Calculated properties

## AlB3N2As2 (space group Pmm2)
GGA-PBEsol results
remark: doubtful: it includes the strain energy of another functional's geometry
formation energy from the elements: 0.1 eV per atom

## WNbTaSi6 (space group P2)
GGA-PBE results
formation energy from the elements: -0.4 eV per atom

## Ti5SiC6 (space group P31m)
DFT-LDA results
formation energy from the elements: -0.5 eV per atom

## CoVSi (space group F-43m)
r²SCAN results
formation energy from the elements: -0.5 eV per atom

## InAg (space group Pm-3m)
MACE-MPA-0 (machine-learned potential) results
formation energy from the elements: 0.0 eV per atom

## TaNaS3 (space group R3c)
GGA-PBE results
formation energy from the elements: -0.9 eV per atom

## AlTaO4 (space group C2/m)
DFT-LDA results
remark: doubtful: it includes the strain energy of another functional's geometry
formation energy from the elements: -3.3 eV per atom

## Zr4Hf3Si (space group Pmm2)
MACE-MPA-0 (machine-learned potential) results
formation energy from the elements: -0.1 eV per atom

## tantalum monocarbide (space group P-62m)
SevenNet-0 (machine-learned potential) results
formation energy from the elements: -0.2 eV per atom
lab value: TaC (phase not stated): formation enthalpy = -144.1 kJ/mol (single crystal, 298.15 K, extrapolated to x = 1 from TaC_x data, oxygen bomb calorimetry)

## Al4Ta3Nb (space group Pmmm)
GGA-PBE results
formation energy from the elements: -0.2 eV per atom

## Ni2STe (space group Cm)
GGA-PBEsol results
formation energy from the elements: -0.3 eV per atom

## MgZn2O3 (space group C2/m), C2/m order with 44% unlike pairs
GGA-PBEsol results
formation energy from the elements: -1.8 eV per atom

## In6Se7 (space group P21/m)
DFT-LDA results
formation energy from the elements: -0.5 eV per atom

## WTaN2 (space group P-6)
DFT-LDA results
remark: doubtful: it includes the strain energy of another functional's geometry
formation energy from the elements: -0.9 eV per atom

## chalcopyrite copper indium diselenide (space group I-42d)
GGA-PBEsol results
remark: doubtful: it includes the strain energy of another functional's geometry
formation energy from the elements: -0.4 eV per atom
lab value: formation enthalpy = -200 kJ/mol

## W2S3Se (space group R3m)
PBE+D3(BJ) results
formation energy from the elements: -0.8 eV per atom

## GaIn7As8 (space group Pmm2)
PET-OMAD-S (machine-learned potential) results
formation energy from the elements: -0.2 eV per atom

## WCrSe4 (space group P-6m2)
rev-vdW-DF2 results
formation energy from the elements: -0.5 eV per atom

## cubic SbRb3 (space group Fm-3m)
PBE+D3(BJ) results
formation energy from the elements: -0.4 eV per atom

## Co3Mn5 (space group Im-3m)
r²SCAN+rVV10 results
remark: doubtful: it includes the strain energy of another functional's geometry
formation energy from the elements: 0.1 eV per atom

## CoRuV2Si2 (space group R-3m)
SevenNet-0 (machine-learned potential) results
formation energy from the elements: -0.2 eV per atom

## LiBiO3 (space group R-3)
r²SCAN results
remark: doubtful: it includes the strain energy of another functional's geometry
formation energy from the elements: -1.3 eV per atom

## Ti3TaSi2Ge2 (space group Pmmm)
GGA-PBEsol results
formation energy from the elements: -0.5 eV per atom

## GdTiO3 (space group Pnma)
PBE+U results
formation energy from the elements: -3.6 eV per atom